Compound	System	Functional	Remark	Interatomic distance between bonded Cl and In atoms [Å]	Vertical distance above the highest heavy atom of the adsorbate-free surface [Å]
amorphous SiO<sub>2</sub> bearing 4.1 OH groups per square nanometer	Cl atom (bonded to In; one of 2 alike) of intact adsorbed InCl3, adsorbed at an areal density of 0.69/nm²	r2SCAN+rVV10	one small patch, and a learned potential made the glass; the surface is metastable, as it has a lower form	2.30	2.6